| Formula | Case | Functional | Remark | Result |
|---|---|---|---|---|
| SiMe3Cl adsorbed on GaN(10-10), with one NH2 on each top Ga and one H on each top N | coverage 1.01 per nm², intact | rev-vdW-DF2//r2SCAN+rVV10 | not checked against measurements | adsorption energy, defined as E(adsorbate/surface) − E(surface) − E(free adsorbate) -0.37 eV |
| Ni(iPr-amd)2 adsorbed on Al-terminated NiAl(100) | iPr-amd: N,N'-diisopropylacetamidinate | r2SCAN+rVV10//rev-vdW-DF2 | the same calculation in rev-vdW-DF2 missed its lab check; an adsorbed state has a lower form, perhaps behind a barrier; some starts fell apart, so it may be short-lived | energy of adsorption (negative = exothermic) -1.09 eV; ΔEf [Ni(s), CH4(g), NH3(g), H2(g) reference] 15.75 eV |
| acetone adsorbed on bare monoclinic ZrO2(-111) | molecular adsorption, coverage 0.75 nm⁻² | rev-vdW-DF2//r2SCAN+rVV10 | a bond of the surface opens | adsorption energy, defined as E(adsorbate/surface) − E(surface) − E(free adsorbate) -1.39 eV |
| MoCl5/hydroxylated wz-ZnO(0001) with a bridging OH coverage of 5.6 nm⁻² | molecular adsorption, coverage 0.92 nm⁻² | HSE06-D3//r2SCAN+rVV10 | not checked against measurements; partly dissociated, with a bond stretched by over 18%; the slab has an unscreened polarization field; at best metastable, as a reacted form is lower in r2SCAN+rVV10; a bond of the surface opens | adsorption energy, defined as E(adsorbate/surface) − E(surface) − E(free adsorbate) -5.26 eV |
| bromine adatom on bromine-precovered molybdenum (321) (7.2 × 10¹⁴ preadsorbed atoms/cm²) | slab cell with a surface area of 1.11 nm² | RPBE//rev-vdW-DF2 | the same calculation in rev-vdW-DF2 missed its lab check on clean surfaces | energy of adsorption (negative = exothermic) -2.51 eV; change in E_ads with respect to the pristine surface (positive = less strongly bound) 1.29 eV |
| atomic I adsorbed on Ru(0001) precovered with 1.3 dmbd per nm² | 1.59 nm² cell, dmbd: 2,3-dimethylbutadiene | r2SCAN+rVV10//rev-vdW-DF2 | the same calculation in rev-vdW-DF2 missed its lab check on clean surfaces | energy of adsorption (negative = exothermic) -3.80 eV |
| CHF3 adsorbed on aminated monoclinic HfO2(001), with 3.8 bridging NH2 and 3.8 bridging OH per nm² | coverage 0.95 per nm², intact | ωB97M-V//r2SCAN+rVV10 | not checked against measurements; the surface is metastable, as it has a lower form | adsorption energy, defined as E(adsorbate/surface) − E(surface) − E(free adsorbate) -0.44 eV |
| O2 adsorbed on Rh(111) precovered with 3.0 PF3 per nm² | 1.01 nm² cell | optB88-vdW//rev-vdW-DF2 | the same calculation in rev-vdW-DF2 missed its lab check on clean surfaces | energy of adsorption (negative = exothermic) -1.74 eV |
| CH3CH2OH on Ir(111) with 2.5 Me-amd nm⁻² preadsorbed | 1.61 nm² cell, Me-amd: N,N'-dimethylacetamidinate | optB88-vdW//rev-vdW-DF2 | the same calculation in rev-vdW-DF2 missed its lab check on clean surfaces | energy of adsorption (negative = exothermic) -0.95 eV |
| GaEt3 adsorbed on bare AlN(10-10) | coverage 1.08 per nm², intact | RPBE-D3//r2SCAN+rVV10 | not checked against measurements; at best metastable, as a reacted form is lower in r2SCAN+rVV10 | adsorption energy, defined as E(adsorbate/surface) − E(surface) − E(free adsorbate) -2.42 eV |
| Hf/N-terminated HfN(100) with adsorbed HfI3 | - | RPBE//rev-vdW-DF2 | the same calculation in rev-vdW-DF2 missed its lab check | energy of adsorption (negative = exothermic) -2.88 eV; formation energy (reference species: Hf(s), HI(g), H2(g)) -5.20 eV |
| SiH2Cl2 adsorbed on Ru/Si-terminated CsCl-type RuSi(110) precovered with 6.2 CO per nm² | 0.97 nm² cell | r2SCAN+rVV10//rev-vdW-DF2 | the same calculation in rev-vdW-DF2 missed its lab check on clean surfaces | energy of adsorption (negative = exothermic) -1.29 eV |
| Al(CH3)3 on the Al/Rh-terminated (110) surface of RhAl at an initial Cl coverage of 5.9 atoms nm⁻² | slab cell with a surface area of 1.01 nm² | rev-vdW-DF2 | this method missed its lab check on clean surfaces; the layer rearranges into a higher form than its reference, and a lower one may exist | energy of adsorption (negative = exothermic) -0.91 eV; change in E_ads with respect to the pristine surface (positive = less strongly bound) 0.56 eV |
| GaMe3 adsorbed on amorphous Ta2O5 with 4.7 OH per nm² | coverage 0.79 per nm², intact | rev-vdW-DF2//r2SCAN+rVV10 | not checked against measurements; one small patch, and a learned potential made the glass; the surface is metastable, as it has a lower form | adsorption energy, defined as E(adsorbate/surface) − E(surface) − E(free adsorbate) -0.93 eV |
| B2H6(ads) on freestanding ML-WSe2 | molecular adsorption, coverage 0.66 nm⁻² | RPBE-D3//r2SCAN+rVV10 | not checked against measurements | adsorption energy, defined as E(adsorbate/surface) − E(surface) − E(free adsorbate) -0.28 eV |
| N2 on NH-terminated θ-TaN(0001), a complete NH layer occupying the next N sites | molecular adsorption, coverage 1.12 nm⁻² | r2SCAN+rVV10 | not checked against measurements; an idealized termination | adsorption energy, defined as E(adsorbate/surface) − E(surface) − E(free adsorbate) -0.12 eV |
| HF(ads) on Si-terminated t-MoSi2(112) (F precoverage = 9.7 nm⁻²) | slab cell with a surface area of 1.24 nm² | optB88-vdW//rev-vdW-DF2 | the same calculation in rev-vdW-DF2 missed its lab check on clean surfaces; the surface itself rearranges; may include a further rebuilding of the surface | energy of adsorption (negative = exothermic) -0.35 eV; change in E_ads with respect to the pristine surface (positive = less strongly bound) -0.07 eV |
| SiHCl3 on Si-terminated NbSi2(10-12) with a preadsorbed CH3 density of 7.8 × 10¹⁴ cm⁻² | slab cell with a surface area of 1.53 nm² | r2SCAN+rVV10//rev-vdW-DF2 | the same calculation in rev-vdW-DF2 missed its lab check on clean surfaces; the surface itself rearranges; may include a further rebuilding of the surface | energy of adsorption (negative = exothermic) -0.33 eV |
| Pt(MeCp)Me3 adsorbed on fluorinated bixbyite In2O3(111), with 3.4 bridging F per nm² | molecular adsorption, coverage 0.56 nm⁻² | rev-vdW-DF2//r2SCAN+rVV10 | not checked against measurements | adsorption energy, defined as E(adsorbate/surface) − E(surface) − E(free adsorbate) -1.00 eV |
| cyclo[CH(SiCl3)CHCHCHCH] adsorbed on Si-terminated Mo5Si3(110) | - | RPBE//rev-vdW-DF2 | the same calculation in rev-vdW-DF2 missed its lab check | energy of adsorption (negative = exothermic) -0.29 eV; formation energy (gas-phase reference states: HCl, SiH4, CH4, H2) 4.23 eV |
| Sc(MeCp)3 adsorbed on Al/Sc-terminated Al3Sc(111) precovered with 6.9 H per nm² | 2.03 nm² cell | optB88-vdW//rev-vdW-DF2 | the same calculation in rev-vdW-DF2 missed its lab check on clean surfaces; the surface itself rearranges; the search may have missed a lower arrangement of the layer | energy of adsorption (negative = exothermic) -1.33 eV; change in E_ads with respect to the pristine surface (positive = less strongly bound) 0.38 eV |
| SiF4 adsorbed on Si-terminated PtSi(011) (axes b < a < c) precovered with 10.1 Si per nm² | 1.58 nm² cell | optB88-vdW//rev-vdW-DF2 | the same calculation in rev-vdW-DF2 missed its lab check on clean surfaces | energy of adsorption (negative = exothermic) -0.32 eV; change in E_ads with respect to the pristine surface (positive = less strongly bound) -0.02 eV |
| Ru(C6H6)(chd) adsorbed on Al-terminated RuAl(100) precovered with 1.2 chd per nm² | 1.61 nm² cell, chd: 1,3-cyclohexadiene | RPBE//rev-vdW-DF2 | the same calculation in rev-vdW-DF2 missed its lab check on clean surfaces | energy of adsorption (negative = exothermic) 0.32 eV; change in E_ads with respect to the pristine surface (positive = less strongly bound) 0.11 eV |
| SiCl4 adsorbate on delta-Ni2Si(100) indexed with b < a < c, Ni termination, precovered with Si at 13.4 nm⁻² | slab cell with a surface area of 1.05 nm² | optB88-vdW//rev-vdW-DF2 | the same calculation in rev-vdW-DF2 missed its lab check on clean surfaces | energy of adsorption (negative = exothermic) -0.55 eV |